First-principles data

* Zr2GaP in R-3m: r²SCAN product of resistivity and electron mean free path in the ab plane 58.42 10⁻¹⁶ Ω m², ρ_0 × λ (∥ c) 63.88 10⁻¹⁶ Ω m²